DFT results

Compound; System; Functional; Equilibrium length of the newly formed I-Al bond in the optimized product structure [Å]
fluorinated α-Al₂O₃(0001) with 15.3×10¹⁴ F/cm²; ligand transfer F* + HI → I* + HF, which hands I to a top Al atom (originally bonded to 3 O and 3 F), 1.37 nm^2 surface supercell; r²SCAN+rVV10; 2.59